First-principles data

crystal & space group & system & theory & remark & result & measured \\
\hline
Li$_2$Ca$_4$PNSe$_2$ & I4/mmm & - & vdW-DF & - & mean atomic volume 22.8 Å³ per atom & - \\
PdGa7 & Fm-3m & - & SG4 & - & mean atomic volume 16.3 Å³ per atom & - \\
rock-salt gallium nitride & Fm$\bar{3}$m & -1% equibiaxial strain in (111) & DFT-HSE06 & - & theoretical direct band gap 4.400 eV; strain energy 3.742 meV atom⁻¹; average in-plane normal stress (+ tensile, − compressive) -6.551 GPa & unstrained GaN (wurtzite, P63mc): band gap = 3.4 eV (at Γ) \\
W$_3$Cr & Fm$\bar{3}$m & - & AM05 & without LO-TO splitting & top zone-centre optical mode 255 1/cm & - \\
Ag$_5$Sn & P$\bar{6}$2m & - & DFT-HSE06 & - & theoretical E$_{gap}$ 0.00 eV & - \\
BiScS$_3$ & P2$_1$/m & with the lattice vectors of BiInS$_3$ & r2SCAN-L & - & theoretical direct band gap 1.854 eV & - \\
ordered Ba$_{0.5}$Sr$_{0.25}$Ca$_{0.25}$Se & P2/m & - & DFT-PBEsol & - & K$_0$ 44 GPa & - \\
Mg4PdAl & I422 & - & DFT-PBEsol & - & formation energy per atom -0.30 eV/atom & - \\